r²SCAN+rVV10 run on Ru(0001) with a quarter monolayer of atomic oxygen adsorbed at hcp hollows in a (2×2) arrangement, N atom (bonded to 2 C and Ta; one of 5 alike) of intact adsorbed Ta(NMe2)5, adsorption density 0.99 nm⁻² finished: shortest bond length N-C = 1.41 Å, longest bond length N-C = 1.46 Å, bond length N-Ta = 2.06 Å, height above the adsorbate-free surface's top heavy atom = 2.7 Å
r²SCAN run on InGaZnO4 quenched into the amorphous state at 270 K ps⁻¹, O atom (neighbours Ga at 1.80 Å (which has 4 O), Zn at 1.94 Å (4 O), In at 2.12 Å (5 O)), non-defective cell, melt-quench realization 2 (remark: not checked against measurements; a learned potential made the glass) finished: initial-state O 1s binding-energy shift (relative to its element's mean in the defect-free film) = 0.05 eV
HSE06 ΔSCF run on a-HfO2/a-SiO2 stack, O atom (bonded to 1 Si at 1.64 Å and 2 Hf at 2.19 to 2.22 Å; 4.5 Å from the defect's centre; 0.9 Å into the amorphous HfO2 from the interface) at an O vacancy (charge 0; 3.1 Å into the amorphous SiO2 from the interface) in a stack (remark: atoms' shifts narrowly missed their lab check; one small model of the interface) finished: core-level O 1s binding-energy shift (relative to the mean line inside the amorphous HfO2 without the defect) = 0.88 eV
scalar-relativistic r²SCAN run on neutral Zn atom interacting with a neutral Br atom in vacuum, lowest electronic state found, relative to the separated-atom limit (remark: not checked against measurements) finished: interaction energy (1.2 Å apart) = 43.16 eV, interaction energy (1.3 Å apart) = 27.18 eV, interaction energy (1.4 Å apart) = 16.71 eV, interaction energy (1.5 Å apart) = 9.807 eV, interaction energy (1.6 Å apart) = 5.261 eV, interaction energy (1.8 Å apart) = 0.402 eV
PBEsol run on ZrTi2O (space group Cmmm), after r2SCAN structural relaxation, unit cell with c < a < b finished: ballistic conductance per area (across the (001) plane) = 0.411 ×10¹⁵ S/m², ballistic conductance per area (across the (100) plane) = 0.592 ×10¹⁵ S/m², ballistic conductance per area (across the (010) plane) = 0.577 ×10¹⁵ S/m², ballistic conductance per area (across the (110) plane) = 0.591 ×10¹⁵ S/m², ballistic conductance per area (across the (101) plane) = 0.498 ×10¹⁵ S/m², ballistic conductance per area (across the (011) plane) = 0.449 ×10¹⁵ S/m²
harmonic transition-state theory on r²SCAN+rVV10//rev-vdW-DF2 run on MoHCl4(a) → MoCl4(a) + H(a) on the Mo(110) facet (remark: the same calculation in rev-vdW-DF2 missed its lab check on barriers; the saddle is mainly another motion than the bond's breaking) finished: log10 of the forward rate constant in s⁻¹ (200 °C) = 7.0, log10 of the forward rate constant in s⁻¹ (300 °C) = 7.9, log10 of the forward rate constant in s⁻¹ (400 °C) = 8.5, log10 of the backward rate constant in s⁻¹ (300 °C, per site at unit coverages) = -2.2
B2GP-PLYP-D3(BJ)//ωB97X-D3(BJ) run on gaseous GeMeI, name: iodo(methyl)germanium (remark: not checked against measurements) finished: vertical ionization energy = 8.62 eV, adiabatic ionization energy = 8.36 eV, adiabatic electron affinity = 1.25 eV
RPBE + defect scattering theory run on PtSi (space group Pnma), interstitial C (remark: not checked against measurements; the crystal distorts easily, so it may depend on the cell; a host atom left its site as it relaxed; may depend on the cell's size) finished: residual resistivity in the dilute limit (averaged over directions) = 55.0 μΩ cm per at.%
PBE0-D3(BJ)//ωB97X-D3(BJ) run on the gas-phase dissociative ionization e⁻ + TiCpBr2 → TiCpBr + Br⁺ + 2 e⁻ (remark: not checked against measurements) finished: thermochemical threshold energy at 0 K = 15.49 eV
HSE06 run on wurtzite AlN with Fe on 4.17% of the cation sites, stress-free, one quasi-random Al46Fe2N48 cell, single domain (remark: not checked against measurements) finished: piezoelectric constant e33 = 1.50 C/m², piezoelectric constant e31 = -0.59 C/m², piezoelectric constant e15 = -0.31 C/m², piezoelectric constant e31,f of a clamped film = -1.04 C/m²
PBE0-D3(BJ) run on gas-phase reaction Ge(OtBu)4 + HF → GeF(OtBu)3 + tBuOH (remark: not checked against measurements; the barrier from the reactants' complex may be much higher) finished: activation enthalpy at 298 K (one step, from separated reactants) = 37.9 kJ/mol, activation entropy at 298 K and 1 bar (one step, from separated reactants) = -146 J/(mol K)
LDA run on Hf0.5Zr0.5O2 (Pca2₁) doped with Si at 6.25% of the cation sublattice, (111) epitaxial film, biaxial strain of 0%, alloy modelled by one Hf15Zr15Si2O64 SQS, spatially uniform switching by oxygen transit through the metal planes, via Pbcm (remark: not checked against measurements) finished: switching barrier = 176.3 meV per formula unit, energy of the reversed state relative to the start, with the dopants left in place = -3.4 meV per formula unit, spontaneous polarization (half the charge switched along c) = 79.3 μC/cm²
rev-vdW-DF2 run on Si2H6 adsorbed on Si-terminated HfSi(210) (axes b < c < a) finished: zero-point energy change on adsorption = 0.02 eV, net Bader charge on the adsorbate = -0.68 e, work function change on adsorption (one adsorbate per 1.07 nm²) = 0.08 eV, highest harmonic wavenumber of the adsorbate = 2152 cm-1
HSE06 run on β-Si3N4, Fe at the Si position, charge -2, spin 2, about Cs symmetry, nucleus: Si with 4 N at 1.65 to 1.75 Å, 3.08 Å from the atom with the most spin finished: net spin on the atom (in its Voronoi cell) = 0.011 electrons, net p spin on the atom (in its PAW sphere) = 0.003 electrons, net d spin on the atom (in its PAW sphere) = 0.004 electrons
LDA on r²SCAN+rVV10 geometries run on freestanding Hf0.5Zr0.5O2 membrane with (-101) faces and 8 cation layers, derived from the monoclinic P21/c polymorph, ordering: alternating Hf/Zr planes, surface substitution: O → NH, 3 per face per cell, cell area: 35 Å² (remark: not checked against measurements) finished: surface energy (mean of both faces, relative to the crystal and free NH3 and H2O at 0 K) = 2.84 J/m², energy relative to the bulk monoclinic (P21/c) phase and free NH3 and H2O at 0 K = 776.4 meV per cation, energy change from the bare film (per O replaced by NH, taking up NH3 and giving off H2O, negative if favorable) = 0.920 eV
r²SCAN + T-matrix and Boltzmann transport run on tetragonal rutile SnO2, V_Sn, BTE-RTA, T = 300 K, q = -4, n_def = 1e20 cm⁻³, carrier-phonon scattering not included (remark: this method missed its lab check on dopants that give free carriers; the defect's scattering is probably a little low; the change in the bonds probably reaches beyond the atoms calculated; a lower structure may have been missed; this charge state may not be the stable one) finished: phonon frequency (below which 50% of the heat is carried) = 2.2 THz, phonon mean free path (below which 50% of the heat is carried) = 61 nm